| Compound | Space group | Case | Method | Remark | Result |
|---|---|---|---|---|---|
| CsAg2RhF6 | R-3 | +1.6% uniaxial strain along [11-20] | PET-OMat-S (machine-learned potential) | - | total energy per atom referenced to zero strain 0.437 meV per atom; uniaxial stress (+ tensile, − compressive) 0.475 GPa |
| ordered Ga<sub>0.75</sub>Al<sub>0.25</sub>As<sub>0.75</sub>P<sub>0.25</sub> | R3m, No. 160 | - | DFT-PBEsol | without LO-TO splitting | ω<sub>max</sub>(Γ) 427 cm^-1 |
| NbMoCuAl<sub>3</sub> | R3m, No. 160 | - | DFT-PBEsol | - | atomic volume 14.3 Å³ per atom |
| RuAl2 | I4/mmm | +2.25% uniaxial strain along [001], other dimensions held | DFT-PBEsol | - | total energy per atom referenced to zero strain 5.731 meV per atom; uniaxial stress (+ tensile, − compressive) 5.736 GPa |